As1 B2 Ga2 N3 in Pmm2, at a pressure of 3 GPa by rVV10 -> maximum first-shell bond length around boron 1.689 angstrom, volume change -8.202 %
alpha-Si3N4 in P31c, +3% shear strain between [11-20] and [0001] by SevenNet-0 (machine-learned potential) -> strain energy per atom 3.448 meV atom⁻¹, shear stress τ 3.442 GPa
TiNbO4 (titanium niobium oxide) in P21 by SevenNet-0 (machine-learned potential) -> formation energy from the elements -2.64 eV per atom
PbHg2ZnTe4 in Pmm2 by GGA-PBEsol -> density 6.964 g cm⁻³, mean nearest-neighbour distance 2.762 angstrom, a-axis length 4.537 angstrom, b-axis lattice constant 9.741 angstrom, c-axis lattice parameter 6.389 angstrom, avg. NN distance at the Pb site (4 neighbors) 3.103 angstrom
FeCoNi2 intermetallic in R3m, at a pressure of 6 GPa by GGA-PBEsol -> a-axis length 3.903 angstrom, c-axis lattice parameter 19.07 angstrom, density 9.193 g cm⁻³, mean nearest-neighbour distance 2.343 angstrom, d_min(Co–first shell) 2.287 angstrom, maximum first-shell bond length around cobalt 2.777 angstrom
Ge1 O8 Ti2 Zr1 in P2, uniaxially strained by -1.5% along [010] by GLLB-SC -> electron band mass 1.63 m₀
ordered GeSe0.5Te0.5, 2D slab, strained +3% along both in-plane axes by r2SCAN+rVV10 -> mean nearest-neighbour distance 2.612 angstrom, thickness excluding van der Waals radii 8.742 angstrom, d_min(Se–first shell) 2.522 angstrom, maximum first-shell bond length around selenium 2.658 angstrom
MgLaLuGe2 (magnesium lanthanum lutetium germanide) in Cmmm by SevenNet-l3i5 (machine-learned potential) -> wavenumber of the lowest-lying optical phonon at the Brillouin zone centre (negative if imaginary) 54.52 cm-1
wurtzite Si0.5Ge0.5 by HSE06 hybrid DFT -> calculated direct band gap 1.020 eV
rhombohedral perovskite LAO, +3% biaxial (11-20) strain at constant perpendicular cell length by GGA-PBEsol (remark: without LO-TO splitting) -> ω_max(Γ) 686 cm-1
InGa2As3 (indium gallium arsenide) in I-4m2, +1.6% biaxial (001) strain at constant perpendicular cell length by CHGNet 0.3.0 (machine-learned potential) -> wavenumber of the lowest-lying optical phonon at the Brillouin zone centre (negative if imaginary) 39.58 cm-1
Pt3Al intermetallic in Pm-3m, (001) biaxial strain, ε = +0.8% by r2SCAN+rVV10 -> calculated E_gap 0.00 eV